First-principles data

amorphous tin zinc oxide (Sn:Zn = 1:2 in atomic ratio) with interstitial hydrogen (sample #4 (154 atoms), Fermi level at the CBM, relative to ½H₂) was studied in r²SCAN (remark: a learned potential made the glass; the activation energy is too high, to judge by measurements on In-Ga-Zn oxides), where its formation plus migration energy for long-range diffusion, from the lowest-energy site, charge state +1 equals -0.22 eV. Within r²SCAN, an O atom (bonded to 4 In; 2.79 Å from the defect) at interstitial H (charge -1; as a hydroxyl; nearest metals Ga at 2.4 Å, In at 2.6 Å, In at 2.7 Å, In at 2.8 Å and In at 2.9 Å) in amorphous In-Ga-O with In:Ga = 3:1 (remark: such values missed their lab check; a learned potential made the glass; metals trap two of the electrons, and in HSE06 such forms are almost never as stable as charge +1; includes a lasting rearrangement of the glass) is found to have a ¹⁷O quadrupolar coupling constant C_Q of -2.22 MHz and an EFG asymmetry parameter η of 0.47. Within harmonic transition-state theory on optB88-vdW//rev-vdW-DF2, the surface step CH₂CH(O)CCH* + O* → CHCCH(CH)O* + OH* on the (100) face of iridium (remark: the same calculation in rev-vdW-DF2 missed its lab check on barriers) is found to have a base-10 logarithm of the per-site forward rate constant in s⁻¹ at 200 °C and unit coverages of 2.8, a base-10 logarithm of the per-site forward rate constant in s⁻¹ at 300 °C and unit coverages of 4.6, a base-10 logarithm of the per-site forward rate constant in s⁻¹ at 400 °C and unit coverages of 5.9 and a log10 of the reverse reaction rate per site in s⁻¹ at unit coverages and 300 °C of 3.0. A N vacancy adjacent to a S atom occupying a N lattice site (V_N–S_N) in hexagonal GaN (charge +1, C1 symmetry, local vibrational mode: the 2nd highest of 3, in a phonon gap) was studied in PBEsol at r²SCAN's lattice (remark: its lab check passed, but had no case like this), where its harm. freq. equals 375 cm⁻¹.